Simulation summary

formula  case  functional  remark  (0/+) thermodynamic transition level below the conduction band edge [eV]  (-/0) thermodynamic transition level below the conduction band edge [eV]  (0/+) thermodynamic transition level above the valence band edge [eV]  (-/0) thermodynamic transition level above the valence band edge [eV]
nitrogen substituting for oxygen in amorphous InGaZnO4 with a low density of 4.75 g/cm³  at the position of a host O atom formerly bound to In (2.11 Å), In (2.14 Å) and In (2.26 Å)  DD-PBE0  a learned potential made the glass; not checked against measurements, and a related check on crystals missed; a single hole may be bound too weakly; one site in one model  1.76  1.13  2.55  3.18